near-interface oxygen vacancy in a-HfO<sub>2</sub>/a-InGa<sub>3</sub>Zn<sub>2</sub>O<sub>8</sub>, site with 3 Ga and 1 Zn neighbors in amorphous InGa<sub>3</sub>Zn<sub>2</sub>O<sub>8</sub>, 6.3 Å away from interface 2
functional: TASK
remark: one site in one model; shallow levels aren't counted; a nearby site is lower; a lower state of another sort isn't counted; a lower structure may be missing
stable charge state at the a-InGa<sub>3</sub>Zn<sub>2</sub>O<sub>8</sub> VBM: 2 e
defect charge state with the Fermi level at the conduction band edge of amorphous InGa<sub>3</sub>Zn<sub>2</sub>O<sub>8</sub>: 0.00 e

oxygen vacancy with incorporated nitrogen near the interface between amorphous Al<sub>2</sub>O<sub>3</sub> and the amorphous InGa<sub>3</sub>Zn<sub>2</sub>O<sub>8</sub> beneath it, 0.8 Å into the a-InGa<sub>3</sub>Zn<sub>2</sub>O<sub>8</sub> from interface 2
functional: HSE06 hybrid DFT
remark: one site in one model; shallow levels aren't counted; includes a wider rearrangement of the stack
stable charge state at the a-InGa<sub>3</sub>Zn<sub>2</sub>O<sub>8</sub> VBM: 4 e
defect charge state with the Fermi level at the conduction band edge of amorphous InGa<sub>3</sub>Zn<sub>2</sub>O<sub>8</sub>: -1 e